crystal; symmetry; case; method; theoretical band gap [eV]; expt.
YBO3; Pnma, #62; -; HSE06; 5.80; -
YCdRbBr5Cl; P1, #1; -; r2SCAN; 3.98; -
NaSr2LaSe4; P2/m; -1% biaxial strain in the (001) plane; vdW-DF; 1.62; -
SrO; P63/mmc, #194; -; DD-PBE0; 5.47; SrO (Fm-3m): band gap 5.7 eV
SnLi2GeSe3S; Cm, #8; -; HSE06; 2.23; -
Sc2O2Se; P-3m1, #164; -1% [0001] uniaxial strain; LC-ωPBE; 7.16; -
ZnIn; C2/m, #12; -; mBEEF; 0.00; -
Mg3SrO4; Pm-3m, #221; -; r2SCAN; 2.88; -